Simulation summary

ZrF<sub>4</sub> bulk in C2/c, etch reaction ZrF4(s) + 2 NMe3(g) → ZrF4(NMe3)2(g)
functional: rev-vdW-DF2//r2SCAN+rVV10
remark: only r2SCAN+rVV10 has a lab check's verdict
overall reaction energy, normalized per atom removed: 0.01 eV

Ru(10-15) substrate under thermal ALD of Ru (Ru(cymene)(chd) dose, then O<sub>3</sub>, then H<sub>2</sub>), doses: 10 Pa for 2 s then 100 Pa for 10 s then 100 Pa for 10 s, with 5 s purges, chd: 1,3-cyclohexadiene, cymene: p-cymene
functional: a mean-field microkinetic model on RPBE//rev-vdW-DF2 (worse than guessing on published processes)
remark: this model missed its lab check; every site acts as a step edge in the model; the precursor already loosens a ligand as it lands; the model has no sink for the precursor's carbon, so any that stays limits growth; no sign that the precursor is stable
ALD window upper limit (scan range 50–400 °C): 100 °C